Simulation summary

| Compound | Symmetry | Case | Method | Volume per atom [Å³ per atom] |
|---|---|---|---|---|
| AgNiSn | P42/mmc | - | DFT-HSE06 | 18.2 |
| SrCoO6Br | P312 | -1% uniaxial strain along [0001] | PET-MAD-S 1.6+D3(BJ) (machine-learned potential) | 12.2 |